DFT results

Formula & Symmetry & Case & expt. & Method & Remark & Conduction-band effective mass [m0] \\
\hline
C1 Se2 & P4_2/mnm, no. 136 & - & - & rVV10 & doubtful & 0.82 \\
C6H9N5Pd & P-1, no. 2 & - & - & LDA & - & 5.03 \\
Mg1 Na2 S1 Se3 Sn1 & Cm, no. 8 & - & - & LDA & - & 0.23 \\
CsSrCO3F & P-6m2 & -1% biaxial strain in the (11-20) plane & - & PBEsol & - & 0.51 \\
monoclinic Ga2S3 & Cc & +3.6% biaxial strain in the (001) plane, other dimensions held & - & r2SCAN & - & 0.30 \\
Cd4 S1 Se1 Te2 & Cm, no. 8 & - & - & HSE06 & - & 0.12 \\
beta-cristobalite SiO2 & I-42d, no. 122 & -2.4% biaxial strain in the (100) plane & SiO2 (amorphous): electron mass = 0.5 m_e (film, tunnelling effective mass, thermally grown thin oxide, Fowler-Nordheim tunnelling) & r2SCAN & - & 0.53 \\
Ge5 I6 Se2 & C2/m, no. 12 & - & - & r2SCAN+rVV10 & - & 0.41 \\
Bi2 Ge1 S7 Sb2 & P3m1, no. 156 & - & - & rev-vdW-DF2 & - & 0.21 \\
C8H4Cr2O8P2 & Cmce, no. 64 & - & - & mBEEF & - & 9.02 \\
Zn2Si2PSb2As & C2 & - & - & PBEsol & - & 0.08 \\
Be1 Mn1 S2 & I-42d, no. 122 & - & - & WC & - & 2.49 \\
C12H10Cl2HgN2O4 & P-1, no. 2 & at 0.5 GPa & - & r2SCAN+D3(BJ)-ATM & - & 4.97 \\
La3CuTiS7 & P63 & - & - & PBEsol & - & 2.66 \\
O8 Si1 Sn1 Zr2 & Imm2, no. 44 & on the lattice of Ge2SnSiO8 & - & PBEsol & - & 1.28 \\
open-framework Si (Si24) & Cmcm, no. 63 & +0.8% uniaxial strain along [001] & unstrained Si (phase not stated): electron mass = 0.19 m_e (lowest value of the anisotropic mass) & r2SCAN & - & 0.29 \\
Hf1 K2 Pb1 Se4 & P2/m, no. 10 & - & - & r2SCAN & doubtful & 0.59 \\
spinel CdCr2S4 & - & - & - & PBEsol & doubtful: the gap is so narrow that the bands may be inverted & 0.21 \\
O2 Se1 & Pmc2_1, no. 26 & +2% biaxial strain in the (010) plane, other dimensions held & - & rev-vdW-DF2 & doubtful: it relaxed to a cell whose proportions differ from the given one's by over 8% & 0.94 \\
ordered MoSe0.75Te1.25 & Cm, no. 8 & - & - & r2SCAN+rVV10 & - & 0.64 \\
Al2 Te3 & Imm2, no. 44 & - & - & TASK & doubtful & 0.35 \\
Hf2Sn3S4Se6 & P3m1 & +1.5% biaxial strain in the (0001) plane, other dimensions held & - & TASK & - & 0.60 \\
Ba2 Bi1 Li2 Sb1 & P-6m2, no. 187 & +3% shear strain between [0001] and [11-20] & - & r2SCAN & doubtful & 0.37 \\
Cl6 Ga1 Y1 & R-3, no. 148 & on the lattice of BiGaCl6 & - & r2SCAN & - & 0.91 \\
Au1 Ca2 Cl1 O2 & R-3m, no. 166 & -2% biaxial strain in the (0001) plane & - & LDA & - & 0.47 \\
Cs4 Cu1 Rb1 Sb2 & R-3m, no. 166 & -1% uniaxial strain along [1-100] & - & r2SCAN & - & 0.23 \\
N5 Ta3 & Cmcm, no. 63 & +2.25% shear strain between [001] and [010] & - & PBEsol & - & 0.39 \\
C6H3Cl3 & C2/c & at 4 GPa & - & HSE06+D3 & - & 2.26 \\
Pt1 S4 Se2 Sn2 & C2/m, no. 12 & - & - & LDA & - & 0.32 \\
As1 Cs1 K1 Na1 & P-3m1, no. 164 & - & - & PBEsol & - & 0.12 \\
Bi4 Mg1 O8 & P-1, no. 2 & - & - & TM & - & 0.67 \\
Cd2 Pb8 S1 Se3 Te6 & Pm, no. 6 & - & - & r2SCAN & doubtful: the cells may differ in a second way, such as a distortion that only some of them made, so their differences needn't come from the stated change & 0.64 \\